| crystal | symmetry | system | functional | remark | result |
|---|---|---|---|---|---|
| monoclinic ZrO2 | - | Sc atom occupying a Zr lattice site complexed with a Cl atom occupying an O lattice site, charge +1, spin 1/2, on the O site with 3 Zr at a mean 2.09 Å, about C1 symmetry, nucleus: O with 2 Zr at 2.18 to 2.26 Å, 1 Sc at 2.30 Å and 1 Cl at 2.40 Å, with the most spin | hybrid DFT (HSE06) | this charge is never the stable one | spin-up minus spin-down p occupation in the atom's PAW sphere 0.651 electrons |
| rutile TiO2 | P42/mnm | Tc atom occupying a Ti lattice site, N↑ − N↓ equivalent to 0 μB at q = +3 and 1 μB at q = +2 | HISS + one-dimensional multiphonon theory with HSE06 coupling | depends on the cell's size; the host also self-traps holes; other routes probably dominate; such values missed their lab check badly, and real capture can be far faster | direct multiphonon hole capture cross-section at 300 K, charge state +2 8.1e-20 cm² |
| Ta2N | P-31m | Ar migration by the interstitial mechanism, at the highest saddle for diffusion in three dimensions, Ar next to 4 Ta and 3 N | DFT (r2SCAN) | - | q_Bader(Ar) -0.33 e; Bader atomic volume of argon 12.8 Å³ |
| non-crystalline In–Ga–Zn oxide with [In]:[Ga]:[Zn] = 1:2:1 | - | Ga atom (bonded to 4 O; 3.83 Å from the defect) at an O vacancy (charge +2; the missing O was bonded to 1 In, 1 Ga and 2 Zn; nearest metals Ga at 2.5 Å, In at 2.6 Å, Zn at 2.6 Å, Zn at 3.4 Å and Ga at 3.5 Å) | DFT (r2SCAN) | such values missed their lab check; a learned potential made the glass; the sign means little, as η is near 1 | NQCC C_Q for Ga-71 -24.8 MHz; ηQ 1 |
| amorphous Ta2O5 surface at a coverage of 4.7 OH per nm² | - | Cl atom (no bond to the surface; accepting 3 H bonds from O) of reacted SiMe3Cl (split into C3H9Si (on O) and Cl (with no bond to the surface)), areal coverage of 0.79 per square nanometer | r2SCAN ΔSCF on r2SCAN+rVV10 geometries | not checked against measurements; one small patch, and a learned potential made the glass; the surface is metastable, as it has a lower form; other products may be lower | shift in chlorine 2p3/2 binding energy from that of chlorine bonded to silicon in trimethylchlorosilane (TMCS) vapor -3.29 eV; initial-state part of the Cl 2p3/2 shift (relative to Cl bonded to Si in gaseous SiMe3Cl) -1.97 eV; final-state (screening) part of the Cl 2p3/2 shift (relative to Cl bonded to Si in gaseous SiMe3Cl) -1.32 eV |
| Pt-Al compound PtAl2 | Fm-3m | CaF2-type, under pure shear stress on (111) along [-1-12] | DFT (r2SCAN) | - | strain perpendicular to the slip plane at a shear strain of 1.4% 0.0 %; strain perpendicular to the slip plane at a shear strain of 3.5% -0.1 %; strain perpendicular to the slip plane at a shear strain of 7% -0.6 %; strain perpendicular to the slip plane at a shear strain of 8.8% -1.1 % |
| α-cristobalite SiO2(101) at 4.9 NH2/nm² | - | etch step (*O)3Si(NH2) + HF(g) → (*O)2SiF(NH2) + *OH (HF breaking the Si-O back bond), computational cell spanning 1.63 nm² in the surface plane | HSE06-D3(BJ)//r2SCAN+rVV10 | the surface is metastable, as it has a lower form | computed Eg of the thin slab before reaction, surface states included 6.06 eV; highest occupied level of the slab relative to the vacuum level before reaction -6.70 eV; slab LUMO energy vs. vacuum before the reaction step -0.63 eV; computed bandgap of the thin slab with surface states in the adsorbed-product configuration 5.71 eV |
| Rh | Fm-3m | compressive loading in the [110] direction, uniaxial stress state | DFT (r2SCAN) | - | strain energy at 0.8% compressive strain 1.2 meV per atom; strain energy at 2% compressive strain 8.0 meV per atom; strain energy at 4% compressive strain 34.4 meV per atom; strain energy at 6% compressive strain 83.3 meV per atom; strain energy at 8% compressive strain 158.4 meV per atom; strain energy at 10% compressive strain 264.3 meV per atom |